Calculated properties

bare Ru(0001), reaction Ru(chd)(CO)3 → Ru(chd)(CO)2* + CO* (Ru(chd)(CO)3 = tricarbonyl(1,3-cyclohexadiene)ruthenium) at a full inhibitor layer of acetic acid (bound by AcOH → C2H3O2* + ½ H2; 7.6 per nm²), less one molecule per cell,, 1.57 nm² cell by rev-vdW-DF2//r2SCAN+rVV10 (remark: not checked against measurements; from a constrained structure, not a true saddle; the inhibitors move aside, over an unknown barrier) -> transition-state energy (relative to the separated reactants) 2.89 eV, activation barrier (from the adsorbed state) 3.25 eV, shift of the transition-state energy by the inhibitor (inhibited less uninhibited surface, each at its best site) 6.33 eV
a-Al2O3 (7.2 OH/nm²), reaction O-H* + HfCl4 → O-HfCl3* + HCl at a full inhibitor layer of (dimethylamino)trimethylsilane (bound by SiMe3(NMe2) + H* → SiC3H9* + C2H7N; 2.7 per nm²), 1.11 nm² periodic slab model by ωB97M-V//r2SCAN+rVV10 (remark: not checked against measurements; one patch of a glass that a learned potential made; the slab has a lower form) -> transition-state energy (relative to the separated reactants) -0.27 eV, activation barrier (from the adsorbed state) 0.81 eV, shift of the transition-state energy by the inhibitor (inhibited less uninhibited surface, each at its best site) 1.65 eV, reaction energy (from the separated reactants to the adsorbed products) -0.49 eV, reaction energy (from the separated reactants to the separated products) -0.44 eV